{"formula": "HfO2", "sg": "Pca2_1", "case": "hafnium–oxygen divacancy (V_Hf–V_O), charge -1, spin 1/2, on the O site with 3 Hf at a mean 2.10 Å, about C1 symmetry, nucleus: Hf with 7 O at 2.03 to 2.25 Å, 2.08 Å from the atom with the most spin", "xc": "PBEsol on HSE06 geometries", "remark": "this charge is never the stable one; the electron may be partly the host's own; the isotropic part lacks core polarization", "¹⁷⁷Hf isotropic hyperfine parameter a_iso [MHz]": -17.8, "dipolar ¹⁷⁷Hf hyperfine coupling constant T (A∥ = a_iso + 2T) [MHz]": 0.32}